Computed values

Formula & Symmetry & Case & Method & Strain energy per atom [meV per atom] & Longitudinal stress in uniaxial tension (+) or compression (−) [GPa] \\
\hline
orthorhombic titanium orthosilicate & Cmmm & ε = +4.5% along [001], all other strain components zero & revPBE & 28.36 & 20.49 \\